Simulation summary

m-HfO2, Ir-for-Hf substitution, total magnetic moment 1 μB for q = -2 and 0 μB for q = -3
functional: r²SCAN
remark: one charge is never the lowest (negative U); the host also self-traps holes; such energies were too low in their lab check
vertical emission energy if radiative (hole capture at charge -3): 2.46 eV
vertical photoionization energy (hole release from charge -2): 4.16 eV

α-quartz SiO2 (space group P3221), vacancy of O next to a vacancy of Si, net spin 0 μB at charge +2 and 1 μB at charge +1, in a metastable form at charge +1
functional: HISS
remark: one charge is never the lowest (negative U); such values missed their lab check
vertical emission energy if radiative (electron capture at charge +2): 1.86 eV
vertical photoionization energy (electron release from charge +1): 6.95 eV
vertical emission energy if radiative (hole capture at charge +1): 2.02 eV
vertical photoionization energy (hole release from charge +2): 7.12 eV

GaN, vacancy–Si complex (V_N–Si_Ga), total magnetic moment 0 μB for q = +2 and 1 μB for q = +1
functional: DD-r²SCAN
remark: the pair isn't bound at some charges; such values missed their lab check
vertical emission energy if radiative (electron capture at charge +2): 0.54 eV
vertical photoionization energy (electron release from charge +1): 1.89 eV
vertical emission energy if radiative (hole capture at charge +1): 1.80 eV
vertical photoionization energy (hole release from charge +2): 3.15 eV

beta-Si3N4, native Si interstitial, total magnetic moment 0 μB for q = 0 and 1 μB for q = -1
functional: HSE
remark: the spin is unsure; a lower electronic state was found; such energies were too low in their lab check
vertical emission energy if radiative (electron capture at charge 0): 0.26 eV
vertical photoionization energy (electron release from charge -1): 2.99 eV
vertical emission energy if radiative (hole capture at charge -1): 2.77 eV
vertical photoionization energy (hole release from charge 0): 5.51 eV

ZnGaInO4 (space group No. 10), H–W complex (H_i–W_In), cation-ordered model, 6-fold O-coordinated In site, mean neighbour distance 2.19 Å, spin moment 1 μB at charge +3 and 2 μB at charge +2
functional: DD-r²SCAN
remark: the pair isn't bound at some charges; such values missed their lab check
vertical emission energy if radiative (electron capture at charge +3): 0.28 eV
vertical photoionization energy (electron release from charge +2): 2.22 eV
vertical emission energy if radiative (hole capture at charge +2): 1.86 eV
vertical photoionization energy (hole release from charge +3): 3.80 eV

beta-Ga2O3 (space group C2/m), As on O's site, on the O site with 3 Ga neighbours at a mean 1.91 Å, net spin 1 μB at charge +2 and 0 μB at charge +1, in a metastable form at charge +1
functional: r²SCAN
remark: one charge is never the lowest (negative U); the host also self-traps holes; such energies were too low in their lab check
vertical emission energy if radiative (hole capture at charge +1): 0.41 eV
vertical photoionization energy (hole release from charge +2): 2.43 eV

4H-SiC, In-for-Si substitution, at the h site of Si, total magnetic moment 1 μ_B for q = 0 and 0 μ_B for q = -1
functional: HISS
remark: such values missed their lab check
vertical emission energy if radiative (electron capture at charge 0): 2.69 eV
vertical photoionization energy (electron release from charge -1): 3.46 eV
vertical emission energy if radiative (hole capture at charge -1): 0.22 eV
vertical photoionization energy (hole release from charge 0): 0.99 eV

Si, interstitial Mn, total magnetic moment 4 μB for q = +1 and 3 μB for q = 0
functional: DD-r²SCAN
remark: such values missed their lab check
vertical emission energy if radiative (electron capture at charge +1): 0.25 eV
vertical photoionization energy (electron release from charge 0): 0.41 eV
vertical emission energy if radiative (hole capture at charge 0): 0.74 eV
vertical photoionization energy (hole release from charge +1): 0.90 eV

monoclinic ZrO2 (space group No. 14), Os-for-Zr substitution, net spin moment: 0 μB for charge -2, 1 μB for charge -3, metastable defect configuration for charge -2
functional: DD-r²SCAN
remark: a lower electronic state was found; one charge is never the lowest (negative U); the host also self-traps holes; such values missed their lab check
vertical emission energy if radiative (hole capture at charge -3): 2.99 eV

Ge, substitutional Fe, net spin moment: 2 μB for charge 0, 3 μB for charge -1, metastable defect configuration for charge -1
functional: r²SCAN
remark: the spin is unsure; may be a broken-symmetry spin state; a lower electronic state was found; depends on the cell's size; such energies were too low in their lab check
vertical emission energy if radiative (electron capture at charge 0): 0.26 eV
vertical photoionization energy (electron release from charge -1): 0.36 eV
vertical emission energy if radiative (hole capture at charge -1): 0.09 eV
vertical photoionization energy (hole release from charge 0): 0.19 eV

α-Al2O3 (space group No. 167), interstitial Ir, total magnetic moment 0 μB for q = +1 and 1 μB for q = 0
functional: DD-r²SCAN
remark: one charge is never the lowest (negative U); such values missed their lab check
vertical emission energy if radiative (electron capture at charge +1): 1.40 eV
vertical photoionization energy (electron release from charge 0): 5.88 eV
vertical emission energy if radiative (hole capture at charge 0): 4.26 eV
vertical photoionization energy (hole release from charge +1): 8.74 eV